DFT results

| formula | case | method | remark | result |
|---|---|---|---|---|
| NH₃-assisted hydrolysis of the Si–O bond in the SiO₂ cluster model Si(OH)₃-OSi(OH)₃ in aqueous solution | 3 further explicit waters, etchant at 1 mol/L, associative path | r2SCAN-D4/SMD//B3LYP-D4 | this method missed its lab check | Gibbs energy of the reactant complex relative to the separated reactants (25 °C) -16.2 kJ/mol; Gibbs energy of the first transition state relative to the separated reactants (Si-O forms and H transfer, 25 °C) 33.6 kJ/mol; Gibbs energy of the intermediate relative to the separated reactants (adduct, 25 °C) 24.4 kJ/mol; Gibbs energy of the second transition state relative to the separated reactants (Si-O breaks, 25 °C) 44.5 kJ/mol; Gibbs energy of the product complex relative to the separated reactants (25 °C) 1.4 kJ/mol |
| cleavage by aqueous HF of the Si-O bond of the SiF₂-O unit in cyclic SiF₂O(SiH₂O)₂ (a model cluster for strained SiO₂) | 3 further explicit waters, etchant at 1 mol/L, associative path | ωB97M-V/C-PCM//B3LYP-D4 | this method missed its lab check | Gibbs energy of the reactant complex relative to the separated reactants (25 °C) 27.1 kJ/mol; Gibbs energy of the first transition state relative to the separated reactants (Si-F forms and 2 H transfers, 25 °C) 49.6 kJ/mol; Gibbs energy of the intermediate relative to the separated reactants (adduct, 25 °C) 43.2 kJ/mol; Gibbs energy of the second transition state relative to the separated reactants (Si-O breaks and H transfer, 25 °C) 38.7 kJ/mol; Gibbs energy of the product complex relative to the separated reactants (25 °C) 24.8 kJ/mol |
| aqueous cleavage of the Sn-O bond of Sn(OH)3-OIn(OH)2(H2O) (a cluster model of an oxide of In, Ga, Zn or Sn, such as IGZO or ITO) by HCl | 3 further explicit waters, etchant at 1 mol/L, its parts already together, a path on which the metal first binds the new group | ωB97M-V/SMD//B3LYP-D4 | this method missed its lab check; includes the metal's uptake of water; the metal may hold too few waters; forms with a further bridge, which can be much lower, were left out | Gibbs energy of the reactant complex relative to the separated reactants (25 °C) -127.0 kJ/mol; Gibbs energy of the first transition state relative to the separated reactants (Sn-Cl forms, 25 °C) -110.3 kJ/mol; Gibbs energy of the intermediate relative to the separated reactants (with the bond whole and a new group other than water on the metal, 25 °C) -142.8 kJ/mol; Gibbs energy of the second transition state relative to the separated reactants (Sn-O breaks, 25 °C) -79.3 kJ/mol; Gibbs energy of the product complex relative to the separated reactants (25 °C) -95.3 kJ/mol |
| aqueous cleavage of the Si-Si bond of SiH3-SiH3 (a cluster model of silicon) by OH⁻ with N(CH3)4⁺ | 3 further explicit waters, etchant at 1 mol/L, its parts already together, associative path | r2SCAN-D4/SMD//B3LYP-D4 | this method missed its lab check | Gibbs energy of the reactant complex relative to the separated reactants (25 °C) 23.7 kJ/mol; Gibbs energy of the first transition state relative to the separated reactants (Si-O forms, 25 °C) 43.3 kJ/mol; Gibbs energy of the first intermediate relative to the separated reactants (adduct, 25 °C) 33.6 kJ/mol; Gibbs energy of the second transition state relative to the separated reactants (Si-Si breaks, 25 °C) 40.0 kJ/mol; Gibbs energy of the second intermediate relative to the separated reactants (with the bond broken and a new group on the center, 25 °C) 23.5 kJ/mol; Gibbs energy of the third transition state relative to the separated reactants (H transfer, 25 °C) 17.0 kJ/mol |
| the aqueous cleavage of the Si-N bond of Si(NH2)2(OH)-NHSiH3 (a cluster model of silicon nitride) by water (helped by NH3) | 3 further explicit waters, etchant at 1 mol/L, associative path | ωB97M-V/SMD//B3LYP-D4 | this method missed its lab check | Gibbs energy of the reactant complex relative to the separated reactants (25 °C) 28.7 kJ/mol; Gibbs energy of the first transition state relative to the separated reactants (Si-O forms and H transfer, 25 °C) 57.4 kJ/mol; Gibbs energy of the first intermediate relative to the separated reactants (adduct, 25 °C) 55.0 kJ/mol; Gibbs energy of the second intermediate relative to the separated reactants (adduct, 25 °C) -1.6 kJ/mol; Gibbs energy of the third transition state relative to the separated reactants (H transfer, 25 °C) 42.9 kJ/mol; Gibbs energy of the third intermediate relative to the separated reactants (adduct, 25 °C) 42.3 kJ/mol |
| the aqueous cleavage of the Si-N bond of SiF2-NH in the ring SiF2NH(SiH2NH)2 (a cluster model of silicon nitride) by HF | 3 further explicit waters, etchant at 1 mol/L, associative path | PBE0-D3(BJ)/SMD//B3LYP-D4 | this method missed its lab check | Gibbs energy of the reactant complex relative to the separated reactants (25 °C) 27.1 kJ/mol; Gibbs energy of the first transition state relative to the separated reactants (Si-F forms and H transfer, 25 °C) 54.6 kJ/mol; Gibbs energy of the first intermediate relative to the separated reactants (adduct, 25 °C) 18.5 kJ/mol; Gibbs energy of the second transition state relative to the separated reactants (2 H transfers, 25 °C) 32.8 kJ/mol; Gibbs energy of the second intermediate relative to the separated reactants (adduct, 25 °C) -7.4 kJ/mol; Gibbs energy of the third transition state relative to the separated reactants (Si-O forms, 25 °C) 18.0 kJ/mol |
| aqueous cleavage of the Si-O bond of Si(OH)2(O⁻)-OSiH3 (a cluster model of SiO2 in an alkali) by HF2⁻ | 3 further explicit waters, etchant at 1 mol/L, associative path | DLPNO-CCSD(T)/CBS//B3LYP-D4 plus ωB97M-V/SMD solvation | this method missed its lab check; continuum solvation is poor at so high a charge | Gibbs energy of the reactant complex relative to the separated reactants (25 °C) -26.1 kJ/mol; Gibbs energy of the first transition state relative to the separated reactants (Si-F forms, 25 °C) 10.4 kJ/mol; Gibbs energy of the intermediate relative to the separated reactants (adduct, 25 °C) -10.2 kJ/mol; Gibbs energy of the second transition state relative to the separated reactants (Si-O breaks, 25 °C) 29.5 kJ/mol; Gibbs energy of the product complex relative to the separated reactants (25 °C) -13.3 kJ/mol |
| aqueous cleavage of the Si-Si bond of Si(AsH2)(SiH3)(OH)-SiH3 (a cluster model of silicon with arsenic) by OH⁻ | 3 further explicit waters, etchant at 1 mol/L, associative path | ωB97M-V/C-PCM//B3LYP-D4 | this method missed its lab check | Gibbs energy of the reactant complex relative to the separated reactants (25 °C) -17.2 kJ/mol; Gibbs energy of the first transition state relative to the separated reactants (Si-O forms, 25 °C) 32.2 kJ/mol; Gibbs energy of the first intermediate relative to the separated reactants (adduct, 25 °C) -9.6 kJ/mol; Gibbs energy of the second transition state relative to the separated reactants (Si-Si breaks, 25 °C) 8.9 kJ/mol; Gibbs energy of the second intermediate relative to the separated reactants (with the bond broken and a new group on the center, 25 °C) -11.9 kJ/mol; Gibbs energy of the third transition state relative to the separated reactants (H transfer, 25 °C) -11.6 kJ/mol |
| aqueous-phase reaction of HF plus H₃PO₄ with the low-k SiCOH model cluster Si(CH₃)₃–OSiH₃ that breaks the Si–O bond | 3 further explicit waters, etchant at 1 mol/L, its parts already together, direct path with no adduct | LC-ωPBE-D3(BJ)/SMD//B3LYP-D4 | this method missed its lab check | Gibbs energy of the reactant complex relative to the separated reactants (25 °C) 21.8 kJ/mol; Gibbs energy of the transition state relative to the separated reactants (Si-F forms, Si-O breaks and 4 H transfers, 25 °C) 99.5 kJ/mol; Gibbs energy of the product complex relative to the separated reactants (25 °C) 24.6 kJ/mol |
| wet-etch step in which HF and H₃O⁺ in water jointly break the Si-O bond of the SiO₂ cluster model Si(OSiH₃)₂(OH)-OSiH₃ | 3 further explicit waters, etchant at 1 mol/L, its parts already together, associative path | PBE0-D3(BJ)/SMD//B3LYP-D4 | this method missed its lab check | Gibbs energy of the reactant complex relative to the separated reactants (25 °C) 21.0 kJ/mol; Gibbs energy of the first transition state relative to the separated reactants (Si-F forms and H transfer, 25 °C) 73.9 kJ/mol; Gibbs energy of the first intermediate relative to the separated reactants (adduct, 25 °C) 56.0 kJ/mol; Gibbs energy of the second transition state relative to the separated reactants (H transfer, 25 °C) 56.0 kJ/mol; Gibbs energy of the second intermediate relative to the separated reactants (adduct, 25 °C) 46.0 kJ/mol; Gibbs energy of the product complex relative to the separated reactants (25 °C) 20.2 kJ/mol |
| the aqueous cleavage of the Zr-N bond of Zr(OH)3-NHZr(OH)3 (a cluster model of the oxidised surface of a nitride of Zr) by HF with H3O⁺ | 3 further explicit waters, etchant at 1 mol/L, its parts already together, a path on which the metal first binds the new group | LC-ωPBE-D3(BJ)/SMD//B3LYP-D4 | this method missed its lab check; includes the metal's uptake of water; the metal may hold too few waters; forms with a further bridge, which can be much lower, were left out | Gibbs energy of the reactant complex relative to the separated reactants (25 °C) -181.4 kJ/mol; Gibbs energy of the first transition state relative to the separated reactants (Zr-F forms, 25 °C) -166.1 kJ/mol; Gibbs energy of the intermediate relative to the separated reactants (with the bond whole and a new group other than water on the metal, 25 °C) -223.6 kJ/mol; Gibbs energy of the product complex relative to the separated reactants (25 °C) -286.5 kJ/mol |
| the aqueous cleavage of the Zr-O bond of Zr(OH)2F-OZr(OH)3 (a cluster model of ZrO2) by HCl | 3 further explicit waters, etchant at 1 mol/L, its parts already together, a path on which the metal first binds the new group | PBE0-D3(BJ)/SMD//B3LYP-D4 | this method missed its lab check; includes the metal's uptake of water; the metal may hold too few waters; forms with a further bridge, which can be much lower, were left out | Gibbs energy of the reactant complex relative to the separated reactants (25 °C) -74.8 kJ/mol; Gibbs energy of the first transition state relative to the separated reactants (Zr-Cl forms, 25 °C) -57.1 kJ/mol; Gibbs energy of the intermediate relative to the separated reactants (with the bond whole and a new group other than water on the metal, 25 °C) -92.7 kJ/mol; Gibbs energy of the second transition state relative to the separated reactants (Zr-O breaks, 25 °C) -46.5 kJ/mol; Gibbs energy of the product complex relative to the separated reactants (25 °C) -66.5 kJ/mol |
| Al-N bond breaking by H₃PO₄(aq) in AlN modeled as an Al(OH)₂(H₂O)-NHAl(OH)₂(H₂O) cluster | 3 further explicit waters, etchant at 1 mol/L, a path on which the metal first binds the new group | LC-ωPBE-D3(BJ)/SMD//B3LYP-D4 | this method missed its lab check; includes the metal's uptake of water; the metal may hold too few waters; forms with a further bridge, which can be much lower, were left out | Gibbs energy of the reactant complex relative to the separated reactants (25 °C) -17.4 kJ/mol; Gibbs energy of the first transition state relative to the separated reactants (Al-O forms, 25 °C) -5.2 kJ/mol; Gibbs energy of the intermediate relative to the separated reactants (with the bond whole and a new group other than water on the metal, 25 °C) -58.5 kJ/mol; Gibbs energy of the second transition state relative to the separated reactants (Al-N breaks, 25 °C) -1.3 kJ/mol; Gibbs energy of the product complex relative to the separated reactants (25 °C) -87.0 kJ/mol |
| Ge–Si bond cleavage by aqueous OH⁻ in Ge(OSiH₃)₃-SiH₃ (a cluster model of SiGe beneath its native oxide) | 3 further explicit waters, etchant at 1 mol/L, associative path | r2SCAN-D4/SMD//B3LYP-D4 | this method missed its lab check | Gibbs energy of the reactant complex relative to the separated reactants (25 °C) 35.1 kJ/mol; Gibbs energy of the first intermediate relative to the separated reactants (adduct, 25 °C) -16.1 kJ/mol; Gibbs energy of the second transition state relative to the separated reactants (Ge-Si breaks, 25 °C) 93.4 kJ/mol; Gibbs energy of the second intermediate relative to the separated reactants (with the bond broken and a new group on the center, 25 °C) 86.7 kJ/mol; Gibbs energy of the third transition state relative to the separated reactants (H transfer, 25 °C) 79.3 kJ/mol; Gibbs energy of the product complex relative to the separated reactants (25 °C) -51.5 kJ/mol |
| In-N bond breaking by HCl(aq) in InN modeled as an InCl₂(H₂O)-NH₂ cluster | 3 further explicit waters, etchant at 1 mol/L, its parts already together, a path on which the metal first binds the new group | r2SCAN-D4/SMD//B3LYP-D4 | this method missed its lab check; includes the metal's uptake of water; the metal may hold too few waters | Gibbs energy of the reactant complex relative to the separated reactants (25 °C) -56.4 kJ/mol; Gibbs energy of the first transition state relative to the separated reactants (In-Cl forms, 25 °C) -28.5 kJ/mol; Gibbs energy of the intermediate relative to the separated reactants (with the bond whole and a new group other than water on the metal, 25 °C) -60.7 kJ/mol; Gibbs energy of the second transition state relative to the separated reactants (In-N breaks, 25 °C) -12.0 kJ/mol; Gibbs energy of the product complex relative to the separated reactants (25 °C) -47.3 kJ/mol |
| the aqueous cleavage of the Ge-Si bond of Ge(OSiH3)(SiH3)2-SiH3 (a cluster model of SiGe under its native oxide) by F⁻ | 3 further explicit waters, etchant at 1 mol/L, associative path | ωB97M-V/SMD//B3LYP-D4 | this method missed its lab check | Gibbs energy of the reactant complex relative to the separated reactants (25 °C) 11.4 kJ/mol; Gibbs energy of the first intermediate relative to the separated reactants (adduct, 25 °C) 20.2 kJ/mol; Gibbs energy of the second intermediate relative to the separated reactants (with the bond broken and a new group on the center, 25 °C) 139.5 kJ/mol; Gibbs energy of the third transition state relative to the separated reactants (H transfer, 25 °C) 144.8 kJ/mol; Gibbs energy of the product complex relative to the separated reactants (25 °C) 5.7 kJ/mol |
| aqueous cleavage of the Si-O bond of Si(OH)2-O in the ring Si(OH)2O(Si(OH)2O)2 (a cluster model of strained SiO2) by HF | 3 further explicit waters, etchant at 1 mol/L, associative path | LC-ωPBE-D3(BJ)/SMD//B3LYP-D4 | this method missed its lab check | Gibbs energy of the reactant complex relative to the separated reactants (25 °C) 10.8 kJ/mol; Gibbs energy of the first transition state relative to the separated reactants (Si-F forms and H transfer, 25 °C) 50.1 kJ/mol; Gibbs energy of the intermediate relative to the separated reactants (adduct, 25 °C) 38.4 kJ/mol; Gibbs energy of the second transition state relative to the separated reactants (Si-O breaks and H transfer, 25 °C) 44.3 kJ/mol; Gibbs energy of the product complex relative to the separated reactants (25 °C) 4.7 kJ/mol |
| the aqueous cleavage of the Si-N bond of Si(NHSiH3)(NH2)2-NH2 (a cluster model of silicon nitride) by water | 3 further explicit waters, in pure water, associative path | r2SCAN-D4/SMD//B3LYP-D4 | this method missed its lab check | Gibbs energy of the reactant complex relative to the separated reactants (25 °C) 3.7 kJ/mol; Gibbs energy of the first transition state relative to the separated reactants (Si-O forms, 25 °C) 66.3 kJ/mol; Gibbs energy of the first intermediate relative to the separated reactants (adduct, 25 °C) -15.1 kJ/mol; Gibbs energy of the second transition state relative to the separated reactants (H transfer, 25 °C) -0.2 kJ/mol; Gibbs energy of the second intermediate relative to the separated reactants (adduct, 25 °C) -13.3 kJ/mol; Gibbs energy of the third intermediate relative to the separated reactants (adduct, 25 °C) -29.1 kJ/mol |
| the aqueous cleavage of the Ge-H bond of GeH(GeH3)2-H (a cluster model of germanium) by H2F3⁻ | 3 further explicit waters, etchant at 1 mol/L, direct path with no adduct | ωB97M-V/SMD//B3LYP-D4 | this method missed its lab check | Gibbs energy of the reactant complex relative to the separated reactants (25 °C) 28.9 kJ/mol; Gibbs energy of the transition state relative to the separated reactants (Ge-F forms, Ge-H breaks and H transfer, 25 °C) 134.6 kJ/mol; Gibbs energy of the product complex relative to the separated reactants (25 °C) 19.0 kJ/mol |
| aqueous cleavage of the Si-Si bond of SiH2(OH)-SiH2CH3 (a cluster model of carbon-doped silicon) by water | 3 further explicit waters, in pure water, direct path with no adduct | LC-ωPBE-D3(BJ)/SMD//B3LYP-D4 | this method missed its lab check | Gibbs energy of the reactant complex relative to the separated reactants (25 °C) 14.9 kJ/mol; Gibbs energy of the transition state relative to the separated reactants (Si-O forms, Si-Si breaks and 4 H transfers, 25 °C) 146.5 kJ/mol; Gibbs energy of the product complex relative to the separated reactants (25 °C) -79.8 kJ/mol |
| aqueous cleavage of the Si-Cl bond of Si(OSiH3)3-Cl (a cluster model of SiO2 with leftover Cl) by water (helped by HF) | 3 further explicit waters, etchant at 1 mol/L, associative path | ωB97M-V/C-PCM//B3LYP-D4 | this method missed its lab check | Gibbs energy of the reactant complex relative to the separated reactants (25 °C) 43.1 kJ/mol; Gibbs energy of the first transition state relative to the separated reactants (Si-O forms, 25 °C) 58.8 kJ/mol; Gibbs energy of the intermediate relative to the separated reactants (adduct, 25 °C) 55.2 kJ/mol; Gibbs energy of the product complex relative to the separated reactants (25 °C) 7.2 kJ/mol |
| reaction of the OH⁻ anion with Si(CH₃)(OH)₂–NHSiH₃ (model compound for SiCN) that cleaves the Si–N linkage in water | 3 further explicit waters, etchant at 1 mol/L, associative path | PBE0-D3(BJ)/SMD//B3LYP-D4 | this method missed its lab check | Gibbs energy of the reactant complex relative to the separated reactants (25 °C) 5.7 kJ/mol; Gibbs energy of the first transition state relative to the separated reactants (Si-O forms, 25 °C) 56.7 kJ/mol; Gibbs energy of the intermediate relative to the separated reactants (adduct, 25 °C) 44.6 kJ/mol; Gibbs energy of the second transition state relative to the separated reactants (Si-N breaks and H transfer, 25 °C) 67.3 kJ/mol; Gibbs energy of the product complex relative to the separated reactants (25 °C) -33.9 kJ/mol |
| the aqueous cleavage of the Si-O bond of Si(OSiH3)(OH)2-OH (a cluster model of SiO2) by HF2⁻ | 3 further explicit waters, etchant at 1 mol/L, associative path | DLPNO-CCSD(T)/CBS//B3LYP-D4 plus ωB97M-V/SMD solvation | this method missed its lab check | Gibbs energy of the reactant complex relative to the separated reactants (25 °C) 7.5 kJ/mol; Gibbs energy of the first transition state relative to the separated reactants (Si-F forms and H transfer, 25 °C) 56.0 kJ/mol; Gibbs energy of the first intermediate relative to the separated reactants (adduct, 25 °C) 29.9 kJ/mol; Gibbs energy of the second transition state relative to the separated reactants (2 H transfers, 25 °C) 47.7 kJ/mol; Gibbs energy of the second intermediate relative to the separated reactants (adduct, 25 °C) 30.4 kJ/mol; Gibbs energy of the third transition state relative to the separated reactants (Si-O breaks, 25 °C) 33.0 kJ/mol |
| splitting of Si(OH)₂F-OSiH₃ (model cluster for SiO₂) at its Si–O bond by aqueous HF with two etchant molecules taking part | 3 further explicit waters, etchant at 1 mol/L, its parts already together, associative path | DLPNO-CCSD(T)/CBS//B3LYP-D4 plus ωB97M-V/SMD solvation | this method missed its lab check | Gibbs energy of the reactant complex relative to the separated reactants (25 °C) 22.0 kJ/mol; Gibbs energy of the first transition state relative to the separated reactants (Si-F forms and 4 H transfers, 25 °C) 55.7 kJ/mol; Gibbs energy of the first intermediate relative to the separated reactants (adduct, 25 °C) 19.7 kJ/mol; Gibbs energy of the second transition state relative to the separated reactants (2 H transfers, 25 °C) 30.8 kJ/mol; Gibbs energy of the second intermediate relative to the separated reactants (adduct, 25 °C) 25.5 kJ/mol; Gibbs energy of the third transition state relative to the separated reactants (Si-O breaks and H transfer, 25 °C) 53.6 kJ/mol |
| cleavage of the Si-N bond in Si(NHSiH₃)₂(NH₂)-NH₂ (a Si3N4 model cluster) by aqueous F⁻ | 3 further explicit waters, etchant at 1 mol/L, associative path | ωB97M-V/C-PCM//B3LYP-D4 | this method missed its lab check | Gibbs energy of the reactant complex relative to the separated reactants (25 °C) 33.3 kJ/mol; Gibbs energy of the first transition state relative to the separated reactants (Si-F forms, 25 °C) 56.5 kJ/mol; Gibbs energy of the first intermediate relative to the separated reactants (adduct, 25 °C) 44.1 kJ/mol; Gibbs energy of the second intermediate relative to the separated reactants (adduct, 25 °C) 34.5 kJ/mol; Gibbs energy of the third transition state relative to the separated reactants (Si-N breaks, 25 °C) 58.4 kJ/mol; Gibbs energy of the product complex relative to the separated reactants (25 °C) -3.4 kJ/mol |
| aqueous cleavage of the Si-O bond of Si(OH)2-O in the ring Si(OH)2O(SiH2O)4 (a cluster model of SiO2) by HF with H3O⁺ | 3 further explicit waters, etchant at 1 mol/L, its parts already together, associative path | LC-ωPBE-D3(BJ)/SMD//B3LYP-D4 | this method missed its lab check | Gibbs energy of the reactant complex relative to the separated reactants (25 °C) 23.2 kJ/mol; Gibbs energy of the first transition state relative to the separated reactants (Si-F forms and H transfer, 25 °C) 66.0 kJ/mol; Gibbs energy of the first intermediate relative to the separated reactants (adduct, 25 °C) 42.8 kJ/mol; Gibbs energy of the second transition state relative to the separated reactants (H transfer, 25 °C) 46.6 kJ/mol; Gibbs energy of the second intermediate relative to the separated reactants (adduct, 25 °C) 25.0 kJ/mol; Gibbs energy of the third transition state relative to the separated reactants (2 H transfers, 25 °C) 35.7 kJ/mol |
| Ga-O bond cleavage by HF in aqueous solution in Ga(OH)₂(H₂O)-OSn(OH)₃ (a cluster model for In, Ga, Zn or Sn oxides such as IGZO or ITO) | 3 further explicit waters, etchant at 1 mol/L, a path on which the metal first binds the new group | LC-ωPBE-D3(BJ)/SMD//B3LYP-D4 | this method missed its lab check; includes the metal's uptake of water; the metal may hold too few waters; forms with a further bridge, which can be much lower, were left out | Gibbs energy of the reactant complex relative to the separated reactants (25 °C) -29.8 kJ/mol; Gibbs energy of the first transition state relative to the separated reactants (Ga-F forms and H transfer, 25 °C) -7.1 kJ/mol; Gibbs energy of the intermediate relative to the separated reactants (with the bond whole and a new group other than water on the metal, 25 °C) -80.1 kJ/mol; Gibbs energy of the second transition state relative to the separated reactants (Ga-O breaks, 25 °C) -30.8 kJ/mol; Gibbs energy of the product complex relative to the separated reactants (25 °C) -45.6 kJ/mol |
| Al–O bond cleavage in AlF₂(H₂O)-OAl(OH)₂(H₂O) (a cluster model of Al₂O₃) by H₂O₂ in aqueous solution with the reagent's O–O bond left intact | 3 further explicit waters, etchant at 1 mol/L, a path on which the metal first binds the new group | ωB97M-V/SMD//B3LYP-D4 | this method missed its lab check; includes the metal's uptake of water; the metal may hold too few waters; forms with a further bridge, which can be much lower, were left out | Gibbs energy of the reactant complex relative to the separated reactants (25 °C) -12.6 kJ/mol; Gibbs energy of the first transition state relative to the separated reactants (Al-O forms, 25 °C) -4.0 kJ/mol; Gibbs energy of the first intermediate relative to the separated reactants (with the bond whole and a new group other than water on the metal, 25 °C) -8.6 kJ/mol; Gibbs energy of the second transition state relative to the separated reactants (2 H transfers, 25 °C) 7.9 kJ/mol; Gibbs energy of the second intermediate relative to the separated reactants (with the bond whole and a new group other than water on the metal, 25 °C) 3.6 kJ/mol; Gibbs energy of the third transition state relative to the separated reactants (Al-O breaks, 25 °C) 40.7 kJ/mol |
| aqueous cleavage of the Si-Cl bond of Si(OSiH3)2(OH)-Cl (a cluster model of SiO2 with leftover Cl) by water | 3 further explicit waters, in pure water, associative path | r2SCAN-D4/SMD//B3LYP-D4 | this method missed its lab check | Gibbs energy of the reactant complex relative to the separated reactants (25 °C) 8.0 kJ/mol; Gibbs energy of the first transition state relative to the separated reactants (Si-O forms, 25 °C) 42.2 kJ/mol; Gibbs energy of the intermediate relative to the separated reactants (adduct, 25 °C) 23.3 kJ/mol; Gibbs energy of the second transition state relative to the separated reactants (Si-Cl breaks and 2 H transfers, 25 °C) 23.2 kJ/mol; Gibbs energy of the product complex relative to the separated reactants (25 °C) -34.4 kJ/mol |
| cleavage of the Si–Si bond in the Si cluster model Si(SiH₃)F₂-SiH₃ by aqueous OH⁻ | 3 further explicit waters, etchant at 1 mol/L, associative path | PBE0-D3(BJ)/SMD//B3LYP-D4 | this method missed its lab check | Gibbs energy of the reactant complex relative to the separated reactants (25 °C) 37.3 kJ/mol; Gibbs energy of the first transition state relative to the separated reactants (Si-O forms and 2 H transfers, 25 °C) 34.4 kJ/mol; Gibbs energy of the first intermediate relative to the separated reactants (adduct, 25 °C) -47.0 kJ/mol; Gibbs energy of the second transition state relative to the separated reactants (Si-Si breaks, 25 °C) -5.8 kJ/mol; Gibbs energy of the second intermediate relative to the separated reactants (with the bond broken and a new group on the center, 25 °C) -17.3 kJ/mol; Gibbs energy of the third transition state relative to the separated reactants (2 H transfers, 25 °C) -10.9 kJ/mol |
| the aqueous cleavage of the Y-O bond of Y(OH)F(H2O)-OY(OH)2(H2O) (a cluster model of Y2O3) by H2O2 (keeping its O-O bond) | 3 further explicit waters, etchant at 1 mol/L, a path on which the metal first binds the new group | PBE0-D3(BJ)/SMD//B3LYP-D4 | this method missed its lab check; includes the metal's uptake of water; the metal may hold too few waters; forms with a further bridge, which can be much lower, were left out | Gibbs energy of the reactant complex relative to the separated reactants (25 °C) -53.5 kJ/mol; Gibbs energy of the first transition state relative to the separated reactants (Y-O forms and H transfer, 25 °C) -35.2 kJ/mol; Gibbs energy of the intermediate relative to the separated reactants (with the bond whole and a new group other than water on the metal, 25 °C) -70.1 kJ/mol; Gibbs energy of the second transition state relative to the separated reactants (Y-O breaks, 25 °C) -41.2 kJ/mol; Gibbs energy of the product complex relative to the separated reactants (25 °C) -51.4 kJ/mol |
| reaction of the OH⁻ anion with SiH₃–SnH₃ (model compound for SiGeSn) that cleaves the Si–Sn linkage in water | 3 further explicit waters, etchant at 1 mol/L, associative path | DLPNO-CCSD(T)/CBS//B3LYP-D4 plus ωB97M-V/SMD solvation | this method missed its lab check | Gibbs energy of the reactant complex relative to the separated reactants (25 °C) 33.7 kJ/mol; Gibbs energy of the first transition state relative to the separated reactants (Si-O forms, 25 °C) 57.9 kJ/mol; Gibbs energy of the first intermediate relative to the separated reactants (adduct, 25 °C) 42.8 kJ/mol; Gibbs energy of the second transition state relative to the separated reactants (Si-Sn breaks, 25 °C) 46.3 kJ/mol; Gibbs energy of the second intermediate relative to the separated reactants (with the bond broken and a new group on the center, 25 °C) -22.7 kJ/mol; Gibbs energy of the third transition state relative to the separated reactants (H transfer, 25 °C) 10.7 kJ/mol |